Computed values

Crystal & Symmetry & System & Theory & Remark & Electron band mass [m_0] \\
\hline
Mg2SnSiN4 & I-4 & - & TPSS & - & 0.25 \\
InScN2 & #166 & - & LDA & - & 0.70 \\
TaYO4 & #115 & under an applied pressure of 1.5 GPa & PBEsol & doubtful & 0.65 \\
argutite (GeO2) & - & - & PBEsol & - & 0.23 \\
GeSi9 & #8 & uniaxially strained by -2% along [010] & PBEsol & doubtful: the gap is so narrow that the bands may be inverted & 0.26 \\
Sn3GeO8 & #12 & uniaxially strained by -2.4% along [010] & PBE & - & 0.21 \\
Zn2As2O7 & C2/m & - & r2SCAN & - & 0.30 \\
PbZrO3 & P4mm & -2% biaxial strain in the (001) plane & PW91 & - & 0.33 \\
cubic Zr3N4 & - & - & PBEsol & - & 0.35 \\
NaLi3H8N4 & C2 & at 1.5 GPa & PBE & - & 0.53 \\
Ca4PSbO & #107 & +1.6% equibiaxial strain in (001) & PBE & - & 0.28 \\
PbTlBr3 & #221 & - & WC & doubtful & 0.18 \\
Al2GaP3 & #119 & constrained to the GaAl2As3 lattice & r2SCAN & - & 0.19 \\
ScSbSeTe2 & P21/m & -3% biaxial strain in the (001) plane & r²SCAN+D3(BJ) & - & 0.63 \\
orthorhombic ZnSiN2 & - & - & PBE & - & 0.33 \\
WSeO6 & #4 & - & PBE & - & 0.84 \\
AgCu3Cl4 & #215 & - & LDA & - & 0.24 \\
polar orthorhombic HfO2 & #29 & +3% equibiaxial strain in (001) & PBEsol & - & 1.78 \\
Sr2PbTiO6 & P4mm & - & PBE & - & 0.32 \\
SnTi2CaO6 & #225 & - & PBEsol & - & 0.58 \\
sinoite (Si2N2O) & - & - & PBE+D3(BJ) & - & 0.46 \\
AgLi4F5 & #166 & - & r2SCAN & - & 1.71 \\
matlockite-type BaFCl & P4/nmm & - & GLLB-SC & - & 0.57 \\
In3GaAl2N6 & Cm & +2.4% biaxial strain in the (001) plane & r2SCAN & - & 0.15 \\
NaBiTi2O6 & P4mm & +1.5% biaxial strain in the (001) plane, other dimensions held & LDA & doubtful & 0.82 \\
SnPbO3 & #221 & constrained to the PbTiO3 lattice & AM05 & doubtful & 0.27 \\
Ge2Sc2Te5 & #164 & +3% strain along [1-100], no Poisson relaxation & LDA & doubtful & 0.50 \\
BaAg2O2 & I41/amd & -0.5% biaxial strain in the (110) plane & PBEsol & doubtful: the differences between the cells may be largely numerical noise or rounding & 0.94 \\
CaLa2TiO6 & P21/c & +1.5% uniaxial strain along [010] & PBEsol & doubtful: the differences between the cells may be largely numerical noise or rounding & 1.68 \\
GaAl2In3Se4Te2 & - & 2D form, uniaxial Δa/a0 = +3% at fixed transverse dimensions, with a the shortest lattice vector & PBEsol & - & 0.20 \\
TiLi8O6 & #148 & - & LDA & doubtful & 3.44 \\
CdRb4AsP & #160 & - & r²SCAN+D3(BJ) & - & 0.27 \\